DFT results

a 4-layer stack of H-MoTe2 in AbA BcB CaC AbA stacking, sites lettered from the bottom, anions in capitals
functional: DFT (LDA)
remark: not checked against measurements; the LDA lacks long-range dispersion
interlayer adhesion energy per interface: 13.64 meV/Å²

an isolated pair of neutral V and Pd atoms, lowest electronic state found, head-on collision, by centre-of-mass energy
functional: scalar-relativistic r2SCAN
remark: not checked against measurements; r2SCAN's free V atom has a configuration that isn't the lowest in CCSD(T)
classical turning point at 1 eV: 1.693 Å
classical turning point at 3 eV: 1.610 Å
classical turning point at 10 eV: 1.450 Å
classical turning point at 30 eV: 1.260 Å
classical turning point at 100 eV: 1.024 Å
classical turning point at 300 eV: 0.807 Å

calcium–osmium neutral-atom pair in isolation, zero of energy at infinitely separated atoms, lowest electronic state obtained
functional: scalar-relativistic CCSD(T)
remark: not checked against measurements; lacks spin-orbit coupling, which matters here; less sure, as one determinant describes the pair poorly
interaction potential at an internuclear distance of 2 Å: 0.488 eV

otherwise H-covered 4H-SiC(0001), reaction C2H5* → H* + C2H4(g) (β-hydride elimination; the group's β H atom goes to the Si atom that bore the alkyl) at two neighbouring top atoms (Si-C2H5 and Si-H), 0.98 nm² cell
functional: ωB97M-V//r2SCAN+rVV10
remark: not checked against measurements
activation energy: 3.96 eV
reverse reaction barrier relative to the adsorbed product state: 2.67 eV

SiH3OC(CH3)(CHC(CH3)(O)) surface species on Pt(111)
functional: detailed balance with unit sticking on optB88-vdW//rev-vdW-DF2
remark: the same calculation in rev-vdW-DF2 missed its lab check on binding energies; a lower, chelated state may have been missed
log10 k_des(200 °C) in s⁻¹: 4.7
log10 k_des(300 °C) in s⁻¹: 7.0
log10 k_des(400 °C) in s⁻¹: 8.5

amorphous Ta2O5 with 4.7 OH per nm², reaction MoO2Br2 → MoO2Br* + Br*, 1.27 nm² cell
functional: r2SCAN+rVV10
remark: one patch of a glass that a learned potential made; other bonds change too; the saddle may be that of another motion; the slab has a lower form
Bader charge of the reacting Ta atom at the transition state: 2.96 e
Bader charge of the reacting O atom at the transition state: -1.13 e
Bader charge of the reacting Mo atom at the transition state: 2.51 e
Bader charge of the reacting Br atom at the transition state: -0.55 e

the gas-phase dissociative ionization e⁻ + MoO2Cl(OtBu) → MoOCl(OtBu) + O⁺ + 2 e⁻
functional: r2SCAN-D4//ωB97X-D3(BJ)
remark: not checked against measurements
thermochemical threshold E_th(0 K): 20.36 eV

gas-phase dissociative ionization e⁻ + n-C5H12 → nPr⁺ (rearranged) + C2H5 + 2 e⁻, parent molecule: pentane
functional: CCSD(T)//ωB97X-D3(BJ)
thermochemical threshold E_th(0 K): 11.01 eV